[vdW-DF] La2NiAg (R3m): average volume per atom = 29 Å^3/atom
[DFT (PBEsol)] BeCdZn2Te4 (R3m): C13 = 30.08 GPa, C33 = 98.04 GPa, C44 = 19.20 GPa, VRH Poisson's ratio = 0.303, speed of sound (longitudinal, polycrystalline) = 3.725 km s⁻¹, transverse acoustic velocity v_T in polycrystalline form = 1.982 km s⁻¹
[DFT (PBEsol)] NaLi2WO3F3 (R3): incompressibility = 54 GPa
[PET-MAD-S 1.6+D3(BJ) (machine-learned potential)] FrNaHgS2 (I-4m2): polycrystalline shear modulus in the Voigt-Reuss-Hill approximation = 15.77 GPa, Hill-averaged Young's modulus = 39.50 GPa, C11 = 54.02 GPa, C12 = 12.86 GPa, C13 = 16.60 GPa, C33 = 40.26 GPa
[DFT-LDA] ordered In1.5Ga0.5S1.5Se1.5 (R3), -1% equibiaxial strain in (0001): average volume per atom = 22 Å^3/atom
[EAM (force field)] CsCl-type CoFe, -1% equibiaxial strain in (111) (remark: without LO-TO splitting): ω_max(Γ) = 304 cm^-1
[DFT-LDA] Ni2AgAl3 (P4/mmm): average volume per atom = 13 Å^3/atom
[DFT (PBEsol)] CaCoF6 (R-3m) (remark: doubtful; without LO-TO splitting): ω_max(Γ) = 622 cm^-1